We ran r²SCAN on Nb2Ga in I4/mmm and found that its volume per atom is 17.1 Å^3/atom.